Simulation summary

Pt2LiAg3H4 (platinum lithium silver hydride) (space group #5)
functional: DFT-PBE
remark: doubtful: it includes the strain energy of another functional's geometry
formation energy per atom: 0.0 eV per atom

NiMn2SnO6 (nickel manganese tin oxide) (space group #146)
functional: BLYP
remark: not the ground state
maximum site-projected spin moment: 4.176 Bohr magnetons

ZrPtGe (zirconium platinum germanide) (space group #216)
functional: GW (G0W0 from PBE)
computed minimum direct energy gap: 2.460 eV

bismuth monotelluride (BiTe) (space group #216)
functional: PBE+D3(BJ)
volumetric mass density: 6.158 g/cm3
average nearest-neighbor distance ⟨dNN⟩: 3.089 Å
cell parameter a: 7.134 Å
minimum pair distance r_min around Bi sites: 3.089 Å
experiment: BiTe (tsumoite, hexagonal, P-3m1): density = 8.16 g/cm³